Calculated properties

[r2SCAN+rVV10] Ni4BSi (P4/mmm, no. 123) (remark: doubtful: it includes the strain energy of another functional's geometry): formation energy = -0.29 eV/atom
[LDA (VWN)] Fe5CoAl2 (Pbam, no. 55): net magnetic moment = 1.56 μB/atom
[HSE06+D3] C14H14N4O4 (P-1, no. 2), pressurized to 1 GPa: longest distance from H to its first shell of neighbours = 1.092 Å, change in volume = -6.114 %
[r²SCAN] Sn3SeTe2 (P-3m1), +1% uniaxial strain along [0001], other dimensions held: energy relative to the unstrained cell = 0.659 meV/atom, uniaxial stress, positive in tension = 0.707 GPa